Ca4Si2O7F2 in P2_1/c, monoclinic, point defect O_F, site 4e at 0.43 0.51 0.6 by r²SCAN with HSE06 band edges -> ZPL (e⁻ capture at q = 0) 4.74 eV, Franck–Condon shift for electron capture at charge 0 1.51 eV, ⟨ħω⟩ (e⁻ capture, initial q = 0) 51 meV, lower bound on the HR factor for electron capture at charge 0 29.3, classical NMP barrier (e⁻ capture, initial charge state 0) 1.73 eV, photoluminescence peak energy for radiative recombination of a conduction-band electron with the defect in charge state 0 3.23 eV
2H-MoS2 in P63/mmc, Li on Mo's site by HSE06 (remark: further charges may be stable) -> zero-phonon line for hole capture in charge state -2 0.90 eV, structural relaxation energy after a defect of charge -2 captures a hole 0.04 eV, vertical emission energy for radiative hole capture by the -2 state 0.86 eV, emission FWHM at room temperature for hole capture in charge state -2 0.11 eV
CaNb2O4 in Pbcm, F on O's site, site 4d at 0.49 0.64 0.25 by r²SCAN with HSE06 band edges (remark: further charges may be stable) -> zero-phonon line for hole capture in charge state 0 1.13 eV, structural relaxation energy after a defect of charge 0 captures a hole 0.84 eV, mean energy of the phonons coupled to hole capture by a centre of charge 0 30 meV, lower limit on the Huang–Rhys factor for hole capture by a center of charge 0 28.1, classical activation energy for non-radiative capture of a hole by the defect with charge 0 0.03 eV
BaSn2O3 in C2/c, interstitial H by r²SCAN with HSE06 band edges -> zero-phonon line for hole capture in charge state -1 0.89 eV
ordered Hf0.75Ti0.25O2 in I-42m, tetragonal, point defect Nb_Hf, site 4d at 0 0.5 0.25 by r²SCAN with HSE06 band edges (remark: further charges may be stable) -> zero-phonon line for hole capture in charge state 0 4.06 eV
Ba2HfTiO6 in P4mm, Ti on Hf's site by r²SCAN with HSE06 band edges -> ZPL (e⁻ capture at q = +1) 3.55 eV, Franck–Condon shift for electron capture at charge +1 0.91 eV, ⟨ħω⟩ (e⁻ capture, initial q = +1) 57 meV, lower bound on the HR factor for electron capture at charge +1 15.8, classical NMP barrier (e⁻ capture, initial charge state +1) 1.93 eV, photoluminescence peak energy for radiative recombination of a conduction-band electron with the defect in charge state +1 2.64 eV
ilmenite-type lithium niobate, point defect W_Nb by r²SCAN with HSE06 band edges (remark: further charges may be stable) -> zero-phonon line for hole capture in charge state -1 4.42 eV, structural relaxation energy after a defect of charge -1 captures a hole 1.39 eV, mean energy of the phonons coupled to hole capture by a centre of charge -1 58 meV, vertical emission energy for radiative hole capture by the -1 state 3.03 eV, emission FWHM at room temperature for hole capture in charge state -1 0.74 eV
LiBa2ReN4 in P2_1/m, monoclinic, point defect V_Re by r²SCAN with HSE06 band edges -> zero-phonon line for hole capture in charge state +1 1.42 eV
2H-molybdenum ditelluride, point defect Mo_i by r²SCAN+rVV10 with HSE06 band edges -> zero-phonon line for hole capture in charge state 0 0.71 eV, structural relaxation energy after a defect of charge 0 captures a hole 0.01 eV, vertical emission energy for radiative hole capture by the 0 state 0.70 eV, emission FWHM at room temperature for hole capture in charge state 0 0.05 eV
beta-zinc oxalate, point defect S_O, site 4e at 0.2 0.2 0.82 by r²SCAN with HSE06 band edges (remark: further charges may be stable) -> ZPL (e⁻ capture at q = +1) 4.21 eV, Franck–Condon shift for electron capture at charge +1 0.66 eV, ⟨ħω⟩ (e⁻ capture, initial q = +1) 86 meV, photoluminescence peak energy for radiative recombination of a conduction-band electron with the defect in charge state +1 3.55 eV, emission linewidth at room temperature for electron capture by the +1 charge state 0.58 eV
BaSiN2 in Cmce, orthorhombic, point defect Ba_i by r²SCAN with HSE06 band edges (remark: further charges may be stable) -> zero-phonon line for hole capture in charge state +1 2.63 eV, structural relaxation energy after a defect of charge +1 captures a hole 0.53 eV, mean energy of the phonons coupled to hole capture by a centre of charge +1 50 meV, vertical emission energy for radiative hole capture by the +1 state 2.10 eV, emission FWHM at room temperature for hole capture in charge state +1 0.44 eV
ordered CdTe0.25Se0.75 in P-43m, cubic, point defect V_Cd by r²SCAN+rVV10 with HSE06 band edges (remark: further charges may be stable) -> ZPL (e⁻ capture at q = -1) 0.68 eV, Franck–Condon shift for electron capture at charge -1 0.47 eV, ⟨ħω⟩ (e⁻ capture, initial q = -1) 11 meV, lower bound on the HR factor for electron capture at charge -1 41.3, classical NMP barrier (e⁻ capture, initial charge state -1) 0.02 eV
zinc-blende gallium arsenide, point defect Ti_i by HSE06 (remark: further charges may be stable) -> ZPL (e⁻ capture at q = +2) 0.79 eV, Franck–Condon shift for electron capture at charge +2 0.13 eV, ⟨ħω⟩ (e⁻ capture, initial q = +2) 24 meV, photoluminescence peak energy for radiative recombination of a conduction-band electron with the defect in charge state +2 0.66 eV, emission linewidth at room temperature for electron capture by the +2 charge state 0.20 eV
ordered In0.75Al0.25As in P-43m, cubic, point defect Cr_In by HSE06 -> ZPL (e⁻ capture at q = 0) 0.54 eV, Franck–Condon shift for electron capture at charge 0 0.22 eV, ⟨ħω⟩ (e⁻ capture, initial q = 0) 23 meV, lower bound on the HR factor for electron capture at charge 0 9.6, classical NMP barrier (e⁻ capture, initial charge state 0) 0.12 eV, photoluminescence peak energy for radiative recombination of a conduction-band electron with the defect in charge state 0 0.32 eV
La2ZnPtO6 in P2_1/c, monoclinic, point defect Zr_La by r²SCAN with HSE06 band edges (remark: further charges may be stable) -> zero-phonon line for hole capture in charge state -1 2.54 eV, structural relaxation energy after a defect of charge -1 captures a hole 1.05 eV, mean energy of the phonons coupled to hole capture by a centre of charge -1 41 meV, lower limit on the Huang–Rhys factor for hole capture by a center of charge -1 25.9, classical activation energy for non-radiative capture of a hole by the defect with charge -1 0.52 eV, vertical emission energy for radiative hole capture by the -1 state 1.49 eV
Lu2WO6 in P2_12_12_1, orthorhombic, point defect W_i by r²SCAN with HSE06 band edges (remark: further charges may be stable; From another starting structure this defect rearranged the whole cell, so a lower form exists, its energies are upper limits, and its levels may be wrong) -> zero-phonon line for hole capture in charge state +2 2.56 eV, structural relaxation energy after a defect of charge +2 captures a hole 0.89 eV, mean energy of the phonons coupled to hole capture by a centre of charge +2 54 meV, vertical emission energy for radiative hole capture by the +2 state 1.67 eV, emission FWHM at room temperature for hole capture in charge state +2 0.59 eV
RbSmO2 in R-3m, V on Sm's site by r²SCAN with HSE06 band edges (remark: further charges may be stable) -> zero-phonon line for hole capture in charge state +1 2.69 eV, structural relaxation energy after a defect of charge +1 captures a hole 1.09 eV, mean energy of the phonons coupled to hole capture by a centre of charge +1 61 meV, lower limit on the Huang–Rhys factor for hole capture by a center of charge +1 17.9, classical activation energy for non-radiative capture of a hole by the defect with charge +1 0.59 eV, vertical emission energy for radiative hole capture by the +1 state 1.60 eV
ZnInGaO4 in R3m, Pt on Zn's site by HSE06 (remark: further charges may be stable) -> ZPL (e⁻ capture at q = +2) 1.85 eV, Franck–Condon shift for electron capture at charge +2 1.10 eV, ⟨ħω⟩ (e⁻ capture, initial q = +2) 61 meV, classical NMP barrier (e⁻ capture, initial charge state +2) 0.13 eV, photoluminescence peak energy for radiative recombination of a conduction-band electron with the defect in charge state +2 0.75 eV, emission linewidth at room temperature for electron capture by the +2 charge state 0.67 eV
bixbyite In2O3 in Ia-3, interstitial Cr by DD-RSH-CAM -> ZPL (e⁻ capture at q = +4) 3.51 eV, Franck–Condon shift for electron capture at charge +4 1.69 eV, ⟨ħω⟩ (e⁻ capture, initial q = +4) 68 meV, lower bound on the HR factor for electron capture at charge +4 24.8, classical NMP barrier (e⁻ capture, initial charge state +4) 0.50 eV, photoluminescence peak energy for radiative recombination of a conduction-band electron with the defect in charge state +4 1.83 eV
ZnBr2 (zinc bromide) in I4_1/acd, tetragonal, point defect Cu_i by r²SCAN+rVV10 with HSE06 band edges -> zero-phonon line for hole capture in charge state -1 3.00 eV, vertical emission energy for radiative hole capture by the -1 state 2.14 eV
BaZrO3 (barium zirconate) in R-3c, rhombohedral, vanadium dopant on a Zr site by r²SCAN with HSE06 band edges -> zero-phonon line for hole capture in charge state 0 2.56 eV, structural relaxation energy after a defect of charge 0 captures a hole 0.94 eV, mean energy of the phonons coupled to hole capture by a centre of charge 0 70 meV, lower limit on the Huang–Rhys factor for hole capture by a center of charge 0 13.5, classical activation energy for non-radiative capture of a hole by the defect with charge 0 0.70 eV, vertical emission energy for radiative hole capture by the 0 state 1.62 eV
BaZr(BO3)2 (barium zirconium borate) in R-3, rhombohedral, vanadium dopant on a Zr site by r²SCAN with HSE06 band edges -> zero-phonon line for hole capture in charge state -1 3.25 eV, structural relaxation energy after a defect of charge -1 captures a hole 1.09 eV, mean energy of the phonons coupled to hole capture by a centre of charge -1 99 meV, lower limit on the Huang–Rhys factor for hole capture by a center of charge -1 11.1, classical activation energy for non-radiative capture of a hole by the defect with charge -1 1.07 eV, vertical emission energy for radiative hole capture by the -1 state 2.16 eV
La2TiO5 in Pnma, orthorhombic, point defect Mn_Ti by r²SCAN with HSE06 band edges (remark: further charges may be stable) -> zero-phonon line for hole capture in charge state -1 2.61 eV, structural relaxation energy after a defect of charge -1 captures a hole 1.18 eV, mean energy of the phonons coupled to hole capture by a centre of charge -1 62 meV, lower limit on the Huang–Rhys factor for hole capture by a center of charge -1 19.1, classical activation energy for non-radiative capture of a hole by the defect with charge -1 0.44 eV, vertical emission energy for radiative hole capture by the -1 state 1.43 eV
Nb2MoO8 in P1, interstitial O by r²SCAN with HSE06 band edges -> zero-phonon line for hole capture in charge state 0 1.98 eV